Calculated properties

| crystal | space group | method | ρ_calc [g/cm^3] | mean NN distance [Å] | a-axis length [Å] | c lattice constant [Å] | average distance from the Ti site to the atoms in its nearest-neighbour shell [Å] |
|---|---|---|---|---|---|---|---|
| Ti3S4Te2 | P3m1 | r2SCAN+D3(BJ) | 4.481 | 2.491 | 3.515 | 18.26 | 2.415 |